We ran HSE06 on Rb2TlCrF6 (Fm-3m) and found that its theoretical band gap is 5.59 eV. We ran r2SCAN on CoFe2InN (P4/mmm) and found that its states at the Fermi level per eV per atom of its element (Fe 3d) is 0.60, its states at the Fermi level per eV per atom of its element (Co 3d) is 0.71, its states at the Fermi level per eV per atom of its element (In 5s) is 0.068, its states at the Fermi level per eV per atom of its element (In 5p) is 0.074 and its states at the Fermi level per eV per atom of its element (N 2p) is 0.081. When AmBr3K (Cmcm) is calculated with r2SCAN+rVV10, the electrons per atom (filled shells, K 3p) is 6.0, the band centre from the valence band top (filled shells, K 3p) is -15.34 eV, the electrons per atom (filled shells, Am 6d) is 1.3, the electrons per atom (filled shells, Am 5f) is 7.0, the band centre from the valence band top (filled shells, Am 5f) is -0.24 eV and the electrons per atom (filled shells, Br 4p) is 5.4. We ran r2SCAN+rVV10 on C2H6Se2 (Fdd2) and found that its mean electron effective mass is 0.55 m_e. When B2H4Li2O8 (P2_1/c) is calculated with r2SCAN+rVV10, the hole density of states mass is 7.6 m_e, the effective density of valence states at 300 K is 5.3e+20 per cm³ and the distance to the next valence band is 0.00 eV. We ran r2SCAN on AgAl2Y3 (P4/mmm) and found that its net magnetic moment is 0.00 μB/atom. We ran r2SCAN on Ca2MgPd3Al4 (P-4m2) and found that its field gradient Vzz (Ca) is 1.70 ×10²¹ V/m², its field gradient's asymmetry (Ca) is 0.30, its quadrupole coupling size (Ca) is 1.67 MHz, its highest NQR line (Ca) is 0.356 MHz, its field gradient Vzz (Mg) is -0.17 ×10²¹ V/m² and its field gradient's asymmetry (Mg) is 0.00. When In6PdSb2 (P-62m) is calculated with r2SCAN+rVV10, the reflectance (450 nm) is 73 %, the reflectance (550 nm) is 74 %, the reflectance (633 nm) is 76 % and the reflectance (650 nm) is 76 %. When In4LaMg6 (P-6m2) is calculated with r2SCAN, the states at the Fermi level per eV per atom of its element (La 5d) is 0.64, the states at the Fermi level per eV per atom of its element (La 4f) is 0.19, the states at the Fermi level per eV per atom of its element (In 5s) is 0.054 and the states at the Fermi level per eV per atom of its element (In 5p) is 0.51. When CaSr (P4/nmm) is calculated with r2SCAN, the magnetisation is 0.040 T and the spin polarisation at Fermi level is -24 %. When Y5CuBi3 (P-62m) is calculated with r2SCAN+rVV10, the electrons per atom (filled shells, Bi 6p) is 3.7 and the band centre from the Fermi level (filled shells, Bi 6p) is -3.10 eV. We ran r2SCAN on Ge2Pt2Zn3 (P6_3/mmc) and found that its plasma frequency is 5.49 eV, its rms Fermi velocity is 8.85 ×10⁵ m/s, its resistivity times mean free path is 14.7 ×10⁻¹⁶ Ω m², its lowest plasma frequency is 3.91 eV, its highest plasma frequency is 6.13 eV and its resistivity times mean free path along best axis is 12.0 ×10⁻¹⁶ Ω m².